According to PBEsol, Pt5Al in P4/mmm has a wavenumber of the lowest-lying optical phonon at the Brillouin zone centre (negative if imaginary) of 52.45 cm-1, a basal-plane ρe-ph at room temperature of 12.46 μΩ·cm, a c-axis resistivity due to electron-phonon scattering at room temperature of 25.26 μΩ·cm, an electron-phonon coupling strength λ of 0.513 and an electronic mean free path ℓ at room temperature of 6.229 nm. At the r²SCAN level, Cd2ZrO4 in Pbam shows a static εr of 27.5. According to MACE-MPA-0 (machine-learned potential), HgZn3SSe3 in P3m1 has a formation energy from the elements of -0.58 eV/atom. According to r²SCAN, Ti2BP in P63/mmc has an average volume per atom of 13.5 Å³/atom. According to r²SCAN, Ti3In in Pm-3n (remark: without LO-TO splitting) has a highest phonon wavenumber at q = 0 (without LO–TO splitting) of 327 cm-1. According to r²SCAN, BaIn2SnO6 in R3 has a ρ_calc of 6.855 g/cc, a mean distance to the closest neighbouring atom of 2.155 angstrom, a unit-cell parameter a of 5.683 angstrom, a c of 15.11 angstrom and a mean distance between the barium site and the 6 closest atoms of 2.736 angstrom. At the SevenNet-l3i5 (machine-learned potential) level, KCuC2 in P4/mmm shows a wavenumber of the lowest-lying optical phonon at the Brillouin zone centre (negative if imaginary) of 66.08 cm-1. According to PET-MAD-S 1.6 (machine-learned potential), ordered Mg0.2Zn0.8Se in R3m has an elastic stiffness c44 of 22.25 GPa, a Voigt-Reuss-Hill Poisson ratio ν_VRH of 0.301, a polycrystalline longitudinal sound velocity of 4.378 km/s, a transverse acoustic velocity vT in polycrystalline form of 2.338 km/s and a Debye temperature ΘD from the average sound velocity of 271.8 K.